First-principles data

Compound; Space group; Functional; Remark; Result
RbSb2O4(PO4); C2/c, No. 15; r²SCAN; -; "electrons per atom (filled shells, Rb 4p) 6.0; band centre from the valence band top (filled shells, Rb 4p) -7.95 eV; electrons per atom (filled shells, Sb 5s) 0.7; band centre from the valence band top (filled shells, Sb 5s) -8.25 eV; electrons per atom (filled shells, Sb 5p) 1.1; band centre from the valence band top (filled shells, Sb 5p) -4.93 eV"
SrRhPdSn2; I-4m2, No. 119; r²SCAN; -; "field gradient Vzz (Sr) -2.85 ×10²¹ V/m²; field gradient's asymmetry (Sr) 0.00; quadrupole coupling size (Sr) 21.0 MHz; highest NQR line (Sr) 3.51 MHz; field gradient Vzz (Rh) -2.79 ×10²¹ V/m²; field gradient's asymmetry (Rh) 0.00"
Sc7Hf2; P-31m; r²SCAN; metallic, and in good metals electrons carry most of the heat; "bulk over shear modulus 2.62; longitudinal sound speed 4.25 km/s; transverse sound speed 2.14 km/s; mean sound speed 2.40 km/s; Debye temperature 247 K; minimum lattice thermal conductivity 0.57 W/(m K)"
C10H7NS; P-1, No. 2; r2SCAN with spin–orbit coupling; -; "valence spin splitting 0.00 meV; valence spin splitting coefficient α 0.00 eV Å; conduction spin splitting 0.00 meV; conduction spin splitting coefficient α 0.00 eV Å"
LiTaN2; C2/c, No. 15; r²SCAN; -; mean electron mass 0.51 electron masses
Hf3Mo2Au; P4/mmm; r²SCAN; -; "shear modulus 49.9 GPa; Young's modulus 136 GPa; Poisson ratio 0.36; density 13.8 g/cm³; hydrostatic bulk modulus 162 GPa; universal anisotropy index 0.06"
GdZn12; I4/mmm, No. 139; r²SCAN; -; "nearest neighbours (Zn–Zn) 2.55 Å; nearest neighbours (Gd–Zn) 3.12 Å"
anticotunnite dimagnesium germanide; -; r²SCAN; -; resistivity times mean free path along worst axis 84.2 ×10⁻¹⁶ Ω m²
AgCuSn2Te4; Fmm2; r2SCAN+rVV10; -; "field gradient Vzz (Ag) -6.67 ×10²¹ V/m²; field gradient's asymmetry (Ag) 0.38; field gradient Vzz (Cu) -2.22 ×10²¹ V/m²; field gradient's asymmetry (Cu) 0.63; quadrupole coupling size (Cu) 11.8 MHz; highest NQR line (Cu) 6.29 MHz"
Ag2BeCl4; I-42m, No. 121; r2SCAN+rVV10; -; distance to the next valence band 0.14 eV
PrCoSb2; P4/nmm, No. 129; r²SCAN; -; net moment without 4f moments 0.00 μB per formula unit
Mn6O11F; Cm, No. 8; r2SCAN+U; -; volume 10 Å³ per atom